First-principles data

Formula	Space group	Method	Share of the lattice thermal conductivity that is tunnelling between modes at 300 K by the Boltzmann equation in r2SCAN [%]	Ratio of the best direction's lattice thermal conductivity to the worst's at 300 K by the Boltzmann equation in r2SCAN	Lattice thermal conductivity in its worst direction at 300 K by the Boltzmann equation in r2SCAN [W/(m K)]	Mean width of the phonons, as a share of their frequency, at 300 K by the Boltzmann equation in r2SCAN [%]	Mean lattice thermal conductivity in r2SCAN at 300 K [W/(m K)]
PtGeS	Pca21	Boltzmann equation in r²SCAN	0.22	1.33	18.99	0.29	22.4
Ba2CaUO6	P21/c	Boltzmann equation in r²SCAN	23.26	1.12	1.47	4.29	1.56